Relaxed structures from a DFT study of these cases:
- bulk polar (Pca21) Hf0.5Zr0.5O2; ordered alloy, stress-free
- bulk rock-salt TaC; stress-free
- a shorted capacitor of polar (Pca21) Hf0.5Zr0.5O2 (001) between Ta-ended TaC(111) electrodes; 8 cation planes thick, ordered alloy, rock-salt TaC strained to fit the film, abrupt single-domain model

They can include metastable forms, forms that only their symmetry keeps from distorting, and reference structures, such as a clean host or a free molecule. Many lattices were held, and may come from another functional. Learned potentials proposed many of the starting structures, and made any amorphous part.

A periodic stack of film and electrode (30 C, 24 Hf, 96 O, 40 Ta and 24 Zr atoms), relaxed in r2SCAN+rVV10 with its third lattice vector free:
214
Lattice="5.2453 0 0 0.0046 15.1053 0 2.4089 2.6016 31.0223" pbc="T T T"
Hf 5.09 9.98 0.007
Hf 4.982 4.852 0.091
Zr 2.393 7.468 0.061
O 3.416 10.934 0.717
O 3.43 0.869 0.757
O 0.77 1.488 0.777
O 3.319 5.841 0.805
O 0.687 6.52 0.778
O 0.762 11.547 0.872
O 1.32 3.904 1.077
O 3.979 8.477 1.094
O 1.34 8.962 1.135
O 3.998 13.56 1.097
O 1.342 13.996 1.084
O 3.969 3.431 1.22
Hf 5.348 2.497 2.499
Zr 2.696 4.826 2.523
Hf 5.318 7.55 2.507
Zr 2.709 9.968 2.485
Hf 5.343 12.62 2.491
Zr 2.729 14.964 2.474
O 4.487 0.836 3.229
O 1.871 1.541 3.212
O 4.462 5.872 3.229
O 1.84 6.577 3.18
O 4.473 10.938 3.225
O 1.847 11.618 3.244
O 1.124 3.892 3.715
O 3.76 8.564 3.693
O 1.121 8.938 3.709
O 3.772 13.586 3.709
O 1.141 13.983 3.712
O 3.78 3.495 3.761
Hf 4.996 4.858 5.032
Zr 2.381 7.552 5.011
Hf 5.009 9.914 5.016
Zr 2.391 12.601 5.041
Hf 5.01 14.936 5.026
Zr 2.384 2.505 5.05
O 3.243 0.792 5.699
O 0.605 1.535 5.717
O 3.239 5.836 5.691
O 0.613 6.571 5.704
O 3.253 10.882 5.705
O 0.625 11.6 5.738
O 3.951 3.489 6.287
O 1.305 3.904 6.266
O 3.962 8.528 6.252
O 1.318 8.935 6.256
O 3.964 13.557 6.268
O 1.315 13.974 6.275
Hf 5.346 7.569 7.536
Zr 2.72 9.914 7.548
Hf 5.344 2.534 7.558
Zr 2.719 4.875 7.559
Hf 5.35 12.607 7.559
Zr 2.728 14.949 7.567
O 4.507 0.811 8.214
O 1.879 1.583 8.187
O 4.496 5.861 8.219
O 1.867 6.608 8.2
O 4.492 10.898 8.241
O 1.864 11.627 8.236
O 3.799 3.499 8.808
O 1.155 3.917 8.802
O 3.795 8.534 8.797
O 1.154 8.942 8.797
O 3.801 13.56 8.798
O 1.16 13.976 8.817
Zr 2.373 2.533 10.087
Hf 5.001 4.868 10.07
Zr 2.382 7.556 10.078
Hf 5.014 9.896 10.061
Zr 2.391 12.604 10.102
Hf 5.007 14.942 10.076
O 5.824 1.581 10.692
O 3.229 5.829 10.71
O 5.837 6.6 10.729
O 3.212 15.88 10.67
O 3.267 10.876 10.767
O 5.856 11.598 10.78
O 3.937 3.497 11.33
O 1.289 3.933 11.332
O 3.962 8.537 11.338
O 1.31 8.946 11.341
O 3.954 13.555 11.309
O 1.301 13.981 11.353
Hf 5.349 2.556 12.589
Zr 2.735 4.865 12.609
Hf 5.353 7.558 12.596
Zr 2.736 9.898 12.6
Hf 5.346 12.609 12.601
Zr 2.736 14.995 12.592
O 1.915 1.664 13.109
O 4.572 15.879 13.13
O 4.516 5.842 13.237
O 1.898 6.636 13.186
O 1.884 11.643 13.204
O 4.433 10.957 13.488
O 3.829 13.574 13.784
O 3.82 3.477 13.862
O 1.17 3.951 13.878
O 3.827 8.538 13.873
O 1.191 8.949 13.896
O 1.187 13.97 13.9
Zr 2.323 2.569 15.116
Hf 4.973 4.841 15.149
Zr 2.373 7.463 15.122
Zr 2.405 12.65 15.077
Hf 4.952 14.973 15.08
Hf 5.051 9.817 15.158
O 3.103 15.847 15.431
O 5.775 1.619 15.566
O 3.179 5.74 15.673
O 5.819 6.577 15.73
O 6.185 11.42 15.7
O 3.863 13.604 16.253
O 3.847 3.427 16.417
O 3.88 8.472 16.374
O 3.8 11.11 16.417
O 6.407 13.855 16.443
O 6.404 3.951 16.494
O 1.299 8.837 16.517
Hf 5.174 12.449 17.463
Zr 2.601 14.995 17.495
Hf 5.263 2.473 17.603
Zr 2.764 9.827 17.648
Zr 2.747 4.679 17.746
Hf 5.29 7.573 17.679
O 4.573 15.69 17.778
O 1.926 1.819 17.958
O 4.155 6.043 18.202
O 1.454 11.246 18.209
O 1.523 6.261 18.586
C 3.353 13.529 18.898
Ta 4.579 15.37 19.828
Ta 1.758 1.738 20.009
Ta 4.201 9.233 20.247
Ta 6.788 10.816 20.24
Ta 4.209 6.225 20.304
Ta 6.809 7.719 20.289
Ta 1.726 13.866 20.263
Ta 4.229 3.204 20.363
Ta 6.8 4.755 20.372
Ta 4.223 12.382 20.354
C 2.45 3.199 21.542
C 5.059 4.741 21.549
C 2.487 6.236 21.521
C 5.085 7.741 21.54
C 2.454 9.27 21.491
C 5.095 10.751 21.501
C 2.456 12.282 21.494
C 5.076 13.892 21.502
O 2.443 15.36 21.547
C 5.106 16.767 21.48
Ta 5.976 3.21 22.848
Ta 3.343 7.745 22.82
Ta 5.96 9.269 22.806
Ta 3.334 10.777 22.784
Ta 5.992 12.295 22.811
Ta 3.337 4.745 22.872
Ta 5.965 6.236 22.85
Ta 3.345 13.735 22.891
Ta 5.852 15.332 22.892
Ta 3.362 16.904 22.94
C 4.195 3.219 24.232
C 6.825 4.726 24.227
C 4.207 6.24 24.209
C 6.846 7.745 24.182
C 4.223 9.265 24.154
C 6.841 10.777 24.157
C 4.223 12.301 24.156
C 6.831 13.838 24.165
C 4.18 15.326 24.202
C 6.817 16.826 24.226
Ta 2.466 9.28 25.445
Ta 5.08 10.815 25.44
Ta 5.088 7.726 25.49
Ta 2.463 12.321 25.463
Ta 5.122 13.842 25.491
Ta 2.472 15.344 25.538
Ta 2.449 3.202 25.618
Ta 5.068 4.682 25.555
Ta 2.449 6.203 25.558
Ta 5.065 16.823 25.61
C 3.325 7.774 26.789
C 5.95 9.283 26.761
C 3.344 10.786 26.781
C 5.977 12.278 26.794
C 3.333 13.755 26.806
C 3.331 4.741 26.936
C 5.942 6.255 26.865
C 5.936 15.283 26.887
C 5.96 3.237 26.977
C 3.332 16.817 26.966
Ta 4.186 9.28 28.05
Ta 4.192 6.332 28.12
Ta 6.801 7.809 28.074
Ta 6.847 10.747 28.057
Ta 4.238 12.234 28.081
Ta 6.818 13.73 28.102
Ta 4.159 15.212 28.12
Ta 6.812 16.777 28.129
Ta 4.192 3.278 28.196
Ta 6.804 4.84 28.18
O 3.294 7.839 29.426
O 5.929 9.339 29.414
O 3.42 10.795 29.515
O 6.077 12.138 29.473
O 3.322 13.558 29.453
O 6.002 6.456 29.608
Zr 4.818 4.959 30.92
Zr 4.849 15.172 31.006
Hf 7.474 17.604 30.987
